| crystal | symmetry | system | method | remark | result |
|---|---|---|---|---|---|
| NiAs-type NiTe | P63/mmc, #194 | neutral Te-on-Ni antisite defect, under +0.5% of biaxial strain in the (0001) plane, 32-atom cell, Te-rich | PET-OMAD-S (machine-learned potential) | - | formation energy 2.52 eV |
| Pb2SSe | R-3m | Bi substituting for Pb, under +1.5% of biaxial strain in the (0001) plane ({111} on the underlying cubic axes), 1 in 14 | PBEsol | doubtful | lattice constant c 20.48 Å; change in volume per atom -0.456 % |
| Ta5NbN6 | Pmm2 | neutral Nb-on-Ta antisite (site 1 of 3), 24-atom cell | rev-vdW-DF2 | - | density of states within about 0.4 eV of the Fermi level 0.090 states/eV per atom |
| orthorhombic WMo | Imma, #74 | (010) facet, 6.7 Å film | PBEsol | - | work function 4.83 eV |
| orthorhombic YSc2In2N5 | Imm2, #44 | - | LDA | - | formation energy -1.26 eV/atom |
| tetragonal CuIr2S4 | I41/amd, #141 | neutral interstitial C atom, 28-atom cell, from the pure elements | PBE | - | formation energy 2.83 eV |
| In2AlAsSb2 | Imm2 | (010) surface, 6.6 Å film | LDA | - | electron affinity 4.87 eV |
| triclinic Pt5S2Se8 | P1, #1 | - | GFN1-xTB (tight binding) | - | density of states within about 0.4 eV of the Fermi level 0.295 states/eV per atom |